Compound; System; Method; Remark; Result
Mo((CH3)3CN)2(CH3)Cl adsorbed on Mo(110); -; rev-vdW-DF2; a ligand is bound by another atom than usual; "net adsorbate charge (Bader partitioning of the electron density) -2.36 e; change in work function due to adsorption of one adsorbate per 1.75 nm² -1.20 eV; wavenumber of the stiffest harmonic adsorbate mode 3015 cm^-1"
flake-C10 adsorbed on Ru(10-15); flake-C10: two fused rings of six bare carbon atoms; rev-vdW-DF2; -; "net adsorbate charge (Bader partitioning of the electron density) -2.23 e; change in work function due to adsorption of one adsorbate per 1.69 nm² 0.14 eV; wavenumber of the stiffest harmonic adsorbate mode 1251 cm^-1"